DFT results

HfPSe (space group Immm) was studied in r2SCAN, where its volume equals 18.9 Å³ per atom.
monoclinic Au₅In₆ (space group C2/m) was studied in r2SCAN, where its electrons per atom (filled shells, Au 5d) equals 9.6, its band centre from the Fermi level (filled shells, Au 5d) equals -4.86 eV, its electrons per atom (filled shells, In 5s) equals 1.4, its band centre from the Fermi level (filled shells, In 5s) equals -5.04 eV, its electrons per atom (filled shells, In 5p) equals 1.8 and its band centre from the Fermi level (filled shells, In 5p) equals -3.55 eV.
TlI (space group Fm-3m) was studied in HSE06, where its calculated band gap equals 2.59 eV. Experiment gives TlI (Cmcm) a band gap of 2.79 eV.
monoclinic TiAsSe₄ (space group C2/m) was studied in r²SCAN+rVV10, where its interband ε2 (0.5 eV) equals 8.8, its interband ε2 (0.75 eV) equals 9.9, its interband ε2 (1 eV) equals 9.5, its interband ε2 (1.25 eV) equals 13, its interband ε2 (1.5 eV) equals 15 and its interband ε2 (2 eV) equals 9.8.